A Ga atom (bonded to 4 O at 1.81 to 1.90 Å) in glassy Ga₂O₃ (quenched structure 7, no defects) was studied in LAK on r2SCAN geometries (remark: such values missed their lab check; a learned potential made the glass), where its ⁷¹Ga quadrupole coupling constant (C_Q) equals 15.4 MHz.
A Ga atom (bonded to 5 O; to 6 O without the defect; 3.93 Å from the defect) at an O vacancy (charge 0; the missing O was bonded to 1 Ga and 2 Zn; nearest metals Ga at 1.5 Å, Zn at 1.6 Å, Zn at 2.5 Å, Ga at 3.2 Å and Ga at 3.5 Å) in amorphous Ga-Zn mixed oxide with a molar Ga-to-Zn ratio of 5:1 was studied in DFT-r2SCAN (remark: such values missed their lab check; a learned potential made the glass), where its ⁷¹Ga quadrupole coupling constant (C_Q) equals -21.0 MHz and its quadrupolar asymmetry parameter ηQ equals 0.35.
Within DFT-r2SCAN, a Ga atom (bonded to 4 O; 3.54 Å from the defect) at interstitial H (charge -1; as H on metal; nearest metals In at 1.8 Å, In at 2.0 Å, Ga at 2.7 Å, Ga at 2.9 Å and Ga at 3.0 Å) in amorphous In-Ga mixed oxide with a molar In-to-Ga ratio of 1:2 (remark: such values missed their lab check; a learned potential made the glass; usually not the lowest form at this charge) is found to have a ⁷¹Ga quadrupole coupling constant (C_Q) of 25.7 MHz and a quadrupolar asymmetry parameter ηQ of 0.53.
Within LAK on r2SCAN geometries, a Ga atom (bonded to 4 O at 1.83 to 1.87 Å) in amorphous phase of In-Ga-Zn-O with 5:1:6 cation stoichiometry (quenched structure 5, no defects) (remark: such values missed their lab check; a learned potential made the glass) is found to have a ⁷¹Ga quadrupole coupling constant (C_Q) of 6.0 MHz.
A Ga atom (bonded to 5 O; 3.14 Å from the defect) at interstitial H (charge -1; as H on metal; nearest metals Zn at 1.8 Å, In at 1.9 Å, Ga at 2.9 Å, Zn at 2.9 Å and In at 3.1 Å) in amorphous phase of In-Ga-Zn-O with 1:4:1 cation stoichiometry was studied in HSE06 on r2SCAN geometries (remark: such values missed their lab check; a learned potential made the glass; usually not the lowest form at this charge), where its ⁷¹Ga quadrupole coupling constant (C_Q) equals 13.4 MHz.
A Ga atom (bonded to 4 O; 3.30 Å from the defect) at an O vacancy (charge +2; the missing O was bonded to 2 Ga and 1 Zn; nearest metals Ga at 1.9 Å, Zn at 2.0 Å, Ga at 2.7 Å, Ga at 3.3 Å and Zn at 3.4 Å) in amorphous Ga-Zn oxide (Ga:Zn = 1:1) was studied in LAK on r2SCAN geometries (remark: such values missed their lab check; a learned potential made the glass), where its ⁷¹Ga quadrupole coupling constant (C_Q) equals 13.8 MHz.
Within LAK on r2SCAN geometries, a Ga atom (bonded to 5 O; 3.43 Å from the defect) at an O vacancy holding one H (charge +1; as H on metal; the missing O was bonded to 2 In and 2 Ga; nearest metals Ga at 2.1 Å, In at 2.2 Å, Ga at 2.4 Å, In at 2.9 Å and In at 3.4 Å) in amorphous In-Ga mixed oxide with a molar In-to-Ga ratio of 1:1 (remark: such values missed their lab check; a learned potential made the glass; the structure isn't a minimum in HSE06) is found to have a ⁷¹Ga quadrupole coupling constant (C_Q) of 7.2 MHz.
Within HSE06 on r2SCAN geometries, a Ga atom (bonded to 5 O; 3.54 Å from the defect) at interstitial H (charge -1; as a hydroxyl; nearest metals Zn at 2.3 Å, Zn at 2.4 Å, Ga at 2.6 Å, Zn at 2.8 Å and Ga at 3.1 Å) in amorphous phase of In-Ga-Zn-O with 1:2:1 cation stoichiometry (remark: such values missed their lab check; a learned potential made the glass; metals trap two of the electrons, and in HSE06 such forms are almost never as stable as charge +1) is found to have a ⁷¹Ga quadrupole coupling constant (C_Q) of 20.2 MHz.
A Ga atom (bonded to 4 O; 3.48 Å from the defect) at an O vacancy holding one H (charge -1; as H on metal; the missing O was bonded to 1 In, 2 Ga and 1 Zn; nearest metals Ga at 1.8 Å, Ga at 2.2 Å, In at 2.5 Å, Ga at 3.0 Å and Zn at 3.2 Å) in amorphous phase of In-Ga-Zn-O with 3:2:1 cation stoichiometry was studied in LAK on r2SCAN geometries (remark: such values missed their lab check; a learned potential made the glass; it may ionize in a larger cell; metals trap two of the electrons, and in HSE06 such forms are almost never as stable as charge +1; includes a lasting rearrangement of the glass), where its ⁷¹Ga quadrupole coupling constant (C_Q) equals -11.7 MHz.
Within r2SCAN with semicore states, a Ga atom (bonded to 4 O at 1.83 to 1.93 Å) in amorphous phase of In-Ga-Zn-O with 1:3:6 cation stoichiometry (quenched structure 7, no defects) (remark: such values missed their lab check; a learned potential made the glass) is found to have a ⁷¹Ga quadrupole coupling constant (C_Q) of 18.1 MHz.
Within LAK on r2SCAN geometries, a Ga atom (bonded to 6 O at 1.93 to 2.04 Å) in amorphous In-Ga mixed oxide with a molar In-to-Ga ratio of 1:5 (quenched structure 7, no defects) (remark: such values missed their lab check; a learned potential made the glass) is found to have a ⁷¹Ga quadrupole coupling constant (C_Q) of -4.0 MHz.
A Ga atom (neighbours O at 1.84, 1.87, 1.89 and 2.09 Å; H at 1.77 Å; nearest metal Zn at 2.93 Å; 1.77 Å from the defect) at interstitial H (charge -1; as H on metal; nearest metals Ga at 1.8 Å, In at 1.9 Å, Ga at 3.1 Å, Ga at 3.3 Å and Ga at 3.3 Å) in amorphous phase of In-Ga-Zn-O with 1:3:2 cation stoichiometry was studied in HSE06 on r2SCAN geometries (remark: such values missed their lab check; a learned potential made the glass; usually not the lowest form at this charge; includes a lasting rearrangement of the glass), where its ⁷¹Ga quadrupole coupling constant (C_Q) equals -19.1 MHz and its quadrupolar asymmetry parameter ηQ equals 0.45.